crystal  symmetry  functional  result  measured
ZnCo2Se4  C2/m  r2SCAN+rVV10  density 6.69 g/cm³; energy above competing phases 143 meV/atom; cohesive energy 3.55 eV/atom  -
Pd₃TeSe₃  No. 160  rev-vdW-DF2  density 7.92 g/cm³; energy above competing phases 49 meV/atom; states at Fermi level 0.40 per eV per atom  -
3R-CuRhO₂  -  DFT-r2SCAN  density 7.04 g/cm³; energy above competing phases -36 meV/atom; cohesive energy 4.54 eV/atom  -
h-MgO  No. 194  DFT-r2SCAN  density 3.04 g/cm³; energy above competing phases 62 meV/atom; cohesive energy 5.19 eV/atom  MgO (Fm-3m): cohesive energy 239 kcal/mol (six-coordinate structure); MgO (magnesia, Fm-3m): density 3.58 g/cm³